Calculated properties

formula & symmetry & theory & result \\
\hline
CeCuSbH & #156 & r2SCAN meta-GGA & distance to the next valence band of its spin 0.11 eV \\
C$_{14}$H$_{11}$NO$_3$ & #4 & r2SCAN+rVV10 & mean Bader basin volume (C) 10.9 Å³; mean Bader basin volume (H) 6.6 Å³; mean Bader basin volume (O) 14.8 Å³; mean Bader basin volume (N) 6.5 Å³ \\
ScCo$_2$BC & #63 & r2SCAN meta-GGA & colour CIELAB (L*) 78; colour CIELAB (a*) -1; colour CIELAB (b*) 4; colour CIELAB (C*) 4 \\
Y5InTe4 & I4/m & r2SCAN+rVV10 & elastic constant (C11) 135 GPa; elastic constant (C12) 33.0 GPa; elastic constant (C13) 16.0 GPa; elastic constant (C33) 165 GPa; elastic constant (C44) 21.7 GPa; elastic constant (C66) 37.0 GPa \\
ordered NiGe$_{0.125}$Si$_{0.875}$ & #2 & r2SCAN meta-GGA & shear modulus 86.8 GPa; Young's modulus 224 GPa; Poisson ratio 0.29; density 6.35 g/cm³; hydrostatic bulk modulus 175 GPa; universal anisotropy index 1.8 \\
KCuAl$_2$Cl$_8$ & #148 & r2SCAN+rVV10 & nearest neighbours (Al–Cl) 2.14 Å; nearest neighbours (Cu–Cl) 2.53 Å; nearest neighbours (K–Cl) 3.55 Å \\
TlCrRuO$_6$ & #149 & r2SCAN meta-GGA & mean electron effective mass 2.80 electron masses \\
Sr6MgW4O18 & P1 & r2SCAN+U & energy above hull 126 meV/atom; density 6.29 g/cm³ \\